Crystal	Symmetry	Method	Shear modulus [GPa]	Young's modulus [GPa]
IrRu11O48	C2	r2SCAN+rVV10	12	28
W2CuTmO8	P2/c	r2SCAN	43	114
Ni12LaB6	Cmc2_1	r2SCAN	101	261
GaZn2Ba3	C2/c	r2SCAN	12	32
CuAu-ordered InAlAs2	P-4m2	r2SCAN+rVV10	35	91
TiSn2O6	P-421m	r2SCAN+rVV10	103	268
WGa26As27	F-43m	r2SCAN	44	109
ZnTeO4	Cmmm	r2SCAN	72	185